{"formula": "YZn₂Sn₂", "sg": "#63", "case": "(001) face, 6.5 Å thick layer", "xc": "GGA-PBEsol", "mean nearest-neighbour distance [angstrom]": 2.830, "slab thickness between the outermost nuclei [angstrom]": 4.768, "minimum interatomic distance [angstrom]": 2.547}
{"formula": "TiRh5Ga4", "sg": "P4/mmm", "case": "(101) surface, 11.5 Å film", "xc": "r²SCAN", "mean nearest-neighbour distance [angstrom]": 2.529, "slab thickness between the outermost nuclei [angstrom]": 10.85, "minimum interatomic distance [angstrom]": 2.425}
{"formula": "Li4BaSrO4", "sg": "C2/m", "xc": "GGA-PBEsol", "mean nearest-neighbour distance [angstrom]": 2.037, "∠(a, c) of the conventional cell [deg]": 118.1, "mean interatomic distance between strontium and its 6 nearest neighbouring atoms [angstrom]": 2.553}
{"formula": "Cu₂GaAsSe₄", "sg": "#121", "case": "(100) face, 11.4 Å thick layer", "xc": "r²SCAN", "mean nearest-neighbour distance [angstrom]": 2.361, "slab thickness between the outermost nuclei [angstrom]": 11.14, "minimum interatomic distance [angstrom]": 2.278}
{"formula": "SrAl", "sg": "P63/mmc", "case": "(10-10) surface, 11.6 Å film", "xc": "GGA-PBEsol", "mean nearest-neighbour distance [angstrom]": 2.946, "slab thickness between the outermost nuclei [angstrom]": 10.23, "minimum interatomic distance [angstrom]": 2.474}
{"formula": "Au₄Ag₇Sb", "sg": "#12", "case": "(100) face, 13.0 Å thick layer", "xc": "r²SCAN", "mean nearest-neighbour distance [angstrom]": 2.834, "slab thickness between the outermost nuclei [angstrom]": 11.59, "minimum interatomic distance [angstrom]": 2.775}
{"formula": "Au2AgSn4", "sg": "R-3m", "case": "(10-11) surface, 11.6 Å film", "xc": "r²SCAN", "mean nearest-neighbour distance [angstrom]": 2.803, "slab thickness between the outermost nuclei [angstrom]": 10.09, "minimum interatomic distance [angstrom]": 2.721}
{"formula": "MgAuSb", "case": "(110) film, about 11 Å thick (on the ordered crystal's own axes), with Cd for the outermost Mg", "xc": "GGA-PBEsol", "mean nearest-neighbour distance [angstrom]": 2.752, "z_max − z_min of the atomic positions [angstrom]": 9.462, "separation between a replacement atom and the closest atom in the rest of the thin film [angstrom]": 2.872}
{"formula": "SrRuPF", "sg": "#129", "case": "(100) face, 14.0 Å thick layer", "xc": "r²SCAN", "mean nearest-neighbour distance [angstrom]": 2.360, "slab thickness between the outermost nuclei [angstrom]": 12.27, "minimum interatomic distance [angstrom]": 2.251}
{"formula": "SrMg₅In₂", "sg": "#71", "case": "(010) face, 4.3 Å thick layer", "xc": "r²SCAN", "mean nearest-neighbour distance [angstrom]": 2.963, "slab thickness between the outermost nuclei [angstrom]": 2.881, "minimum interatomic distance [angstrom]": 2.881}
{"formula": "FeAsSe", "sg": "#14", "case": "(010) face, 14.5 Å thick layer", "xc": "r²SCAN", "mean nearest-neighbour distance [angstrom]": 2.304, "slab thickness between the outermost nuclei [angstrom]": 13.35, "minimum interatomic distance [angstrom]": 2.223}
{"formula": "Ba₂AuP", "case": "film, in (110) orientation,, ~8 Å thick, indexed on the ordered crystal's axes, outermost P replaced by Sb", "xc": "GGA-PBEsol", "remark": "doubtful", "mean nearest-neighbour distance [angstrom]": 3.330}
{"formula": "B19 TiPd", "case": "(100) face, 13.6 Å thick layer", "xc": "GGA-PBEsol", "mean nearest-neighbour distance [angstrom]": 2.660, "slab thickness between the outermost nuclei [angstrom]": 11.24, "minimum interatomic distance [angstrom]": 2.614}
{"formula": "Y3Ru2Au", "sg": "P4/mmm", "case": "(110) surface, 12.0 Å film", "xc": "r²SCAN", "mean nearest-neighbour distance [angstrom]": 2.889, "slab thickness between the outermost nuclei [angstrom]": 9.828, "minimum interatomic distance [angstrom]": 2.742}
{"formula": "CrCo₅", "sg": "#38", "case": "(010) face, 6.1 Å thick layer", "xc": "GGA-PBEsol", "remark": "doubtful", "mean nearest-neighbour distance [angstrom]": 2.366, "slab thickness between the outermost nuclei [angstrom]": 4.845, "minimum interatomic distance [angstrom]": 2.294}
{"formula": "BaInAlTe₄", "sg": "#125", "case": "(101) face, 8.1 Å thick layer", "xc": "HSE", "mean nearest-neighbour distance [angstrom]": 2.727, "slab thickness between the outermost nuclei [angstrom]": 7.444, "minimum interatomic distance [angstrom]": 2.458}